First-principles data

Q: What does r²SCAN+U give for Na2NiSnO4 in P2/m?
A: The shear modulus G is 73 GPa and the Young's modulus (Y) is 181 GPa.

Q: What does RPA, on RPBE's structures give for the (001) surface plane of Ir3NiLa4 in Pmm2?
A: The CO adsorption energy E_ads calculated within the random-phase approximation (RPA) is -1.80 eV.

Q: What does r²SCAN give for SnK3Se3 in P2_1/c?
A: The net magnetization is 0.00 μB per atom.

Q: What does r²SCAN+rVV10 give for K3TeF7 in P4/mbm?
A: The density ρ is 3.35 g/cm^3, the E_hull (compound itself excluded from the hull) is 104 meV per atom and the energy of cohesion is 3.69 eV per atom.

Task: estimate the r²SCAN result for Rh3Sr2Ge5 in Ibam.
Answer: density ρ 7.44 g/cm^3, E_hull (compound itself excluded from the hull) 47 meV per atom, energy of cohesion 4.60 eV per atom and DOS(E_F) 0.43 per eV per atom

Task: estimate the r²SCAN result for Mn3NiCu2O8 in R-3m.
Answer: volume per atom 10.0 Å3/atom

Q: What does r²SCAN+rVV10 give for the (11-20) surface plane of HgMgTe2 in R3m (remark: on (11−20), with the saddle 0.01 eV below the gas)?
A: The activation energy for H2O dissociation from the gas phase (this run's DFT functional) is 0.00 eV.

Task: estimate the r²SCAN result for Co3Ta4 in P6/mmm (ISPIN = 1).
Answer: E_f -0.09 eV per atom

Task: estimate the HSE06 result for silicon disulfide (SiS2) in P2_1/c.
Answer: computed bandgap energy 4.07 eV

Q: What does r²SCAN give for ZnRh7 in Fm-3m?
A: The shear modulus G is 131 GPa and the Young's modulus (Y) is 336 GPa.

Task: estimate the r²SCAN result for the (130) surface plane of Fe3CaO5 in Cmcm.
Answer: work function Φ 3.24 eV

Q: What does r²SCAN give for the (001) surface plane of CuGeAsTe in Pca2_1?
A: The surface energy per unit area is 0.45 J m-2.